First-principles data

- amorphous InGaZnO4 of low density (4.75 g/cm³), Zn atom (bonded to 4 O at 1.92 to 2.15 Å), defect-free, quenched sample 7: LAK on r2SCAN geometries (remark: such values missed their lab check; a learned potential made the glass) zinc-67 quadrupolar coupling C_Q 27.4 MHz